Simulation summary

1. Ge₃S₂Se (space group P-3m1): AM05 V/N 20 A^3/atom
2. Mg3ZnO4 (space group P3m1): PBE0 calculated energy band gap 4.7 eV